Simulation summary

Task: estimate the HSE06 result for Zr substituting for La in LaYZnAl (F-43m) (1 in 8).
Answer: DOS near EF (about ±0.4 eV) 0.529 states/eV per atom

Task: estimate the HSE06 result for a substitutional oxygen impurity at the sulfur site (OS) in titanium monosulfide (P-6m2, No. 187) (1 in 18).
Answer: DOS near EF (about ±0.4 eV) 0.131 states/eV per atom

Task: estimate the r2SCAN+rVV10+SOC result for PbTa3S6 (P6_3/mcm, No. 193).
Answer: DOS near EF (about ±0.4 eV) 0.295 states/eV per atom

Task: estimate the r2SCAN+rVV10 result for a substitutional lead impurity at the antimony site (PbSb) (site 2 of 2) in AuSb4Te7 (P-3m1, No. 164) (1 in 12).
Answer: DOS near EF (about ±0.4 eV) 0.383 states/eV per atom

Task: estimate the LDA result for PdPt5Te6S6 (Cm, No. 8).
Answer: DOS near EF (about ±0.4 eV) 0.285 states/eV per atom

Task: estimate the HSE06 result for In6N2P3Sb (Pm, No. 6).
Answer: DOS near EF (about ±0.4 eV) 0.069 states/eV per atom

Task: estimate the r2SCAN+rVV10 result for Pt3Co (Pm-3m, No. 221).
Answer: DOS near EF (about ±0.4 eV) 0.787 states/eV per atom, DOS spin polarization near EF -18.87 % and highest spin magnetic moment among all atomic sites 2.257 Bohr magnetons
Measurements on Pt3Co (Pm-3m) find an ordered moment of 1.64 μB (L1_2 ordered, for Co, bulk, chemically ordered, polarized neutron scattering).

Task: estimate the vdW-DF2 result for Y substituting for Zr in Zr2Pd9Cu (P4/mmm) (1 in 4).
Answer: DOS near EF (about ±0.4 eV) 0.669 states/eV per atom

Task: estimate the PBEsol result for a substitutional yttrium impurity at the lanthanum site (YLa) (next to 8 Ag and 6 La) in Ag3La5 (P4/mmm, No. 123) (1 in 20).
Answer: DOS near EF (about ±0.4 eV) 1.154 states/eV per atom

Q: What does optB88-vdW give for a neutral missing hafnium atom (VHf) (site 2 of 3) in Ti2ZrHf3N6 (P1, No. 1) (36-atom cell)?
A: The DOS near EF (about ±0.4 eV) is 0.317 states/eV per atom.

Task: estimate the PBEsol result for gamma-MoC (P-6m2).
Answer: DOS near EF (about ±0.4 eV) 0.230 states/eV per atom

Task: estimate the r2SCAN-L result for a substitutional tungsten impurity at the titanium site (WTi) in delta′-dititanium nitride (I4_1/amd, No. 141) (1 in 20).
Answer: DOS near EF (about ±0.4 eV) 0.522 states/eV per atom

Q: What does r²SCAN give for ordered Si0.5Ge0.125Sn0.375 (P3m1, No. 156)?
A: The DOS near EF (about ±0.4 eV) is 0.035 states/eV per atom.

Q: What does HSE06 give for ordered PdAl0.875Ga0.125 (Fd-3m, No. 227) (far pair)?
A: The DOS near EF (about ±0.4 eV) is 0.283 states/eV per atom.

Q: What does PBEsol give for a neutral P-on-Bi antisite in Sc2PBi (R3m) (28-atom cell)?
A: The DOS near EF (about ±0.4 eV) is 0.630 states/eV per atom.

Q: What does PBEsol give for a neutral Ga vacancy in ScAuGa (P63/mmc) (36-atom cell)?
A: The DOS near EF (about ±0.4 eV) is 0.607 states/eV per atom.